Calculations on a neutral O vacancy in Ir2InO6 (P-31m) (27-atom cell) with DFT-HSE06 yield a density of states within about 0.4 eV of the Fermi level of 0.118 states/eV per atom, a spin polarisation near the Fermi level of -39.74 %, a net spin moment of the cell of 3 μB and a largest spin moment on one atom of 0.540 μB.
With DFT-PBEsol, we obtain for a neutral O vacancy (site 5 of 8) in CaLa3Fe4O12 (Pm) (40-atom cell, from the pure elements) (remark: doubtful) a formation energy of 3.55 eV.